DFT results

At the r2SCAN with HSE06 band edges level, Sc vacancy in pyrochlore Sc2Si2O7 in Fd-3m shows a zero phonon line (electron capture at charge -2) of 4.11 eV, a relaxation energy (electron capture at charge -2) of 1.37 eV, a mean phonon energy (electron capture at charge -2) of 74 meV, a lower bound on the Huang Rhys factor (electron capture at charge -2) of 18.3, a classical barrier to nonradiative capture (electron capture at charge -2) of 1.38 eV and an emission peak if radiative (electron capture at charge -2) of 2.74 eV.
At the r²SCAN level, Nb2O2F3(001) surface in C2/c (outermost layer F, subsurface O) shows an outer atoms move out from slab middle (F) of 0.83 Å.
According to r²SCAN, kesterite-type ZnCu2GeSe4(102) surface (outermost layer ZnCu2GeSe4, subsurface ZnCu2GeSe4, from the bulk band edges) has an electron affinity of 4.99 eV.
According to r²SCAN, Ba3B2O6(0001) surface in R-3c (outermost layer BO3, subsurface 3 Ba, from the bulk band edges) has an ionization energy of 4.37 eV.
According to r²SCAN, the (101) surface of CaMnSn in P4/nmm (ending in Sn over Mn) has a work function of 4.33 eV.
According to r²SCAN, a neutral O vacancy (V_O) in TiLu2O5 in Pnma (4c position, (x, y, z) = (0.26, 0.25, 0.39), oxygen-rich environment) has a unrelaxed formation energy of 6.02 eV and a change of net moment of 0.0 μB.
According to r²SCAN, Zn3N2(100) surface in Ia-3 (outermost layer half a layer of Zn, subsurface half a layer of N, half a layer of N, half a layer of N, half a layer of Zn and 2 Zn) has a surface energy of 1.19 J/m2.
According to r2SCAN+rVV10 with HSE06 band edges, the Si interstitial (Si_i) in 2H-WS2 in P63/mmc has a zero phonon line (hole capture at charge +1) of 0.82 eV, a relaxation energy (hole capture at charge +1) of 0.03 eV, an emission peak if radiative (hole capture at charge +1) of 0.79 eV and an emission width at 300 K (hole capture at charge +1) of 0.09 eV.
At the r2SCAN+rVV10 level, LaI2Br in Cmcm shows a volume of 37.0 Å³/atom.
At the r2SCAN with HSE06 band edges level, Cr on the Ga site (Cr_Ga) in CuAu-ordered GaInP2 shows an emission width at 300 K (hole capture at charge -1) of 0.23 eV.
According to HSE06, Si on the Al site (Si_Al) in AlGaO3 in R32 has a transition level above valence band (+1/0) of 6.00 eV and a transition level below conduction band (+1/0) of 0.03 eV.
According to r2SCAN+U+rVV10, the (31-1) surface of VF4 in P21/c (ending in F (out of V2F2) over 2 F, F, V2F (out of V2F2) and F) has a surface energy of 0.32 J/m2.
According to r2SCAN+rVV10, In2Ca3As4(010) surface in Pnnm (outermost layer Ca, subsurface As, from the bulk band edges) has an ionization energy of 3.18 eV.
At the r2SCAN with HSE06 band edges level, Co on the Al site (Co_Al) in Al2CS in I-42d shows a transition level above valence band (+2/+1) of 0.23 eV, a transition level below conduction band (+2/+1) of 2.29 eV, a transition level above valence band (+1/0) of 0.76 eV, a transition level below conduction band (+1/0) of 1.76 eV, a transition level above valence band (0/-1) of 1.75 eV and a transition level below conduction band (0/-1) of 0.77 eV.
According to r2SCAN+rVV10, RbReH2Cl8 in P-1 has a site moments (Re) of 1.21 μB.
According to r2SCAN+rVV10 with HSE06 band edges, Sn on the S site (Sn_S) in SnBaS3 in Pnma (4c site (0.47, 0.25, 0.1)) has a unpaired electrons (charge +4) of 0.00, a unpaired electrons (charge +2) of 0.00, a unpaired electrons (charge +1) of 1, a unpaired electrons (charge 0) of 0.00, a unpaired electrons (charge -1) of 1 and a unpaired electrons (charge -2) of 0.00.